Within HISS, interstitial H near the interface of nitrided SiO2 on the polar faces of 4H-SiC (4.9 Å into the 4H-SiC from interface 1, the Si face, (0001), of 4H-SiC against nitrided SiO2, bonded to 1 C + 1 Si at charge +1, bonded to 4 Si at charge -1, Fermi level at the VBM of 4H-SiC, against H2 molecules) (remark: one site in one model; its depth differs with its charge; not checked against measurements) is found to have a ΔEf, charge state -1 of 4.63 eV.

Within optB88-vdW//rev-vdW-DF2, CH₂CC/β-Mo₂N(001) (mixed Mo/N termination) (remark: the same calculation in rev-vdW-DF2 missed its lab check; the program warned about an electronic state) is found to have a ΔE_form (ref. CH₄(g) and H₂(g)) of 2.52 eV.

Mo((CH3)3CN)(N(CH3)2)2 adsorbed on Mo(110) was studied in r2SCAN+rVV10//rev-vdW-DF2 (remark: the same calculation in rev-vdW-DF2 missed its lab check), where its energy of formation from Mo(s), CH₄(g), NH₃(g) and H₂(g) equals 4.04 eV.

atomic P adsorbed on Al-terminated θ-CuAl2(001) was studied in rev-vdW-DF2 (remark: this method missed its lab check), where its ΔE_form (ref. PH₃(g) and H₂(g)) equals -1.46 eV.

Within DD-PBE0, low-density amorphous InGaZnO₄ (4.75 g/cm³) with one O atom replaced by F (Fermi level at the conduction band edge, reference states ½F₂ and ½O₂, oxygen site with original nearest neighbors Ga (1.83 Å) and In (2.10, 2.21 Å)) (remark: a learned potential made the glass; not checked against measurements; one site in one model; includes a lasting rearrangement of the glass) is found to have a ΔEf (charge -1) of -0.50 eV.

Within r2SCAN+rVV10//rev-vdW-DF2, the CH₃CH(CH₃)NCHCHNC(CH)CH₃ adsorbate on the Al/Co-terminated CoAl(110) facet (remark: the same calculation in rev-vdW-DF2 missed its lab check; the slab's lower magnetic state isn't used) is found to have a formation energy referenced to gas-phase CH₄, NH₃ and H₂ of 7.00 eV.

oxygen vacancy (V_O) close to the interface between amorphous SiO₂ and amorphous InGaZnO₄ (model 2) (at a depth of 1.2 Å in amorphous InGaZnO₄ from interface 1, with 1 In and 2 Zn nearest neighbors, EF = E_VBM of a-InGaZnO₄, relative to molecular O₂) was studied in HSE (remark: one site in one model; the defect moves or rebonds away from this site; a nearby site is lower; not converged with the cell's size; a lower structure may be missing; not checked against measurements), where its ΔEf, charge state +2 equals -2.12 eV.

Within DD-PBE0, an interstitially incorporated N₂ molecule in amorphous indium-gallium oxide (In:Ga molar ratio of 1:1) (vs. gas-phase N₂, Fermi level set to the CB edge, site by a void, relaxed structure for q = 0: N₂ molecule, zero metal coordination on each N) (remark: a learned potential made the glass; not checked against measurements; without dispersion; one site in one model) is found to have a ΔEf (charge 0) of 1.15 eV.